GGA-PBE gives CrHf$_{3}$N$_{4}$ (C2/m, #12) a DOS near E$_{F}$ (about ±0.2 eV) of 0.253 states/eV per atom, a near-E$_{F}$ spin polarization of -51.19 % and a max. atomic spin moment m$_{s}$ of 1.045 μB. GGA-PBEsol gives InLaSr$_{2}$ (Fm-3m, #225) a DOS near E$_{F}$ (about ±0.2 eV) of 1.529 states/eV per atom and a mean Fermi velocity ⟨v$_{F}$⟩ of 2.232 10⁵ m/s. AM05 gives Li6CS (P-6m2) a DOS near E$_{F}$ (about ±0.2 eV) of 0.110 states/eV per atom. GGA-PBE predicts that FeRuBi$_{2}$O$_{6}$ (R3, #146) (+3% uniaxial strain along [0001], other dimensions held) has a DOS near E$_{F}$ (about ±0.2 eV) of 0.682 states/eV per atom, a near-E$_{F}$ spin polarization of 43.50 %, a max. atomic spin moment m$_{s}$ of 3.491 μB, a total energy per atom referenced to zero strain of 2.800 meV/atom and a uniaxial stress (tension positive) of 2.696 GPa. WC gives B2 AgY a DOS near E$_{F}$ (about ±0.2 eV) of 0.650 states/eV per atom and a mean Fermi velocity ⟨v$_{F}$⟩ of 5.441 10⁵ m/s. r²SCAN predicts that Ag3Cu3Sn2 (Pm) (+2.4% biaxial strain in the (001) plane, other dimensions held) has a DOS near E$_{F}$ (about ±0.2 eV) of 0.237 states/eV per atom, a total energy per atom referenced to zero strain of 11.75 meV/atom and a mean in-plane normal stress in the tension-positive convention of 4.623 GPa. GGA-PBEsol predicts that CrNbO4 (I-4m2) (-0.5% biaxial strain in the (110) plane) has a DOS near E$_{F}$ (about ±0.2 eV) of 0.141 states/eV per atom, a near-E$_{F}$ spin polarization of 69.42 %, a total energy per atom referenced to zero strain of 0.425 meV/atom and a mean in-plane normal stress in the tension-positive convention of -1.004 GPa. LDA gives CuSn (P6/mmm) (+2.4% biaxial strain in the (0001) plane, other dimensions held) a DOS near E$_{F}$ (about ±0.2 eV) of 0.395 states/eV per atom, a total energy per atom referenced to zero strain of 14.64 meV/atom and a mean in-plane normal stress in the tension-positive convention of 5.011 GPa. LDA gives TaVBa$_{2}$O$_{6}$ (P4/mmm, #123) a DOS near E$_{F}$ (about ±0.2 eV) of 0.304 states/eV per atom, a near-E$_{F}$ spin polarization of 30.44 % and a max. atomic spin moment m$_{s}$ of 1.238 μB. LDA gives Sn$_{2}$In$_{2}$Ag (I4/mmm, #139) (+2% uniaxial strain along [110], other dimensions held) a DOS near E$_{F}$ (about ±0.2 eV) of 0.411 states/eV per atom. GGA-PBE gives ordered HgTe$_{0.5}$S$_{0.5}$ (R-3m, #166) (on the lattice of In2TeS) a DOS near E$_{F}$ (about ±0.2 eV) of 0.585 states/eV per atom and a mean Fermi velocity ⟨v$_{F}$⟩ of 5.051 10⁵ m/s. revPBE gives MoTiN$_{2}$ (P6$_{3}$/mmc, #194) (+1% biaxial strain in the (0001) plane) a DOS near E$_{F}$ (about ±0.2 eV) of 0.611 states/eV per atom. GGA-PBE gives ReNbSe$_{4}$ (P-6m2, #187) a DOS near E$_{F}$ (about ±0.2 eV) of 0.785 states/eV per atom. TPSS gives Ta2CoCu (Amm2) a DOS near E$_{F}$ (about ±0.2 eV) of 0.972 states/eV per atom and a mean Fermi velocity ⟨v$_{F}$⟩ of 1.912 10⁵ m/s. GGA-PBE predicts that TaTiCa$_{2}$O$_{6}$ (I4/m, #87) has a DOS near E$_{F}$ (about ±0.2 eV) of 0.259 states/eV per atom. GGA-PBEsol predicts that NbRuSr$_{2}$O$_{6}$ (P4/mmm, #123) (-1% uniaxial strain along [001]) has a DOS near E$_{F}$ (about ±0.2 eV) of 0.270 states/eV per atom, a near-E$_{F}$ spin polarization of 7.44 %, a max. atomic spin moment m$_{s}$ of 0.414 μB, a total energy per atom referenced to zero strain of 0.991 meV/atom and a uniaxial stress (tension positive) of -2.914 GPa.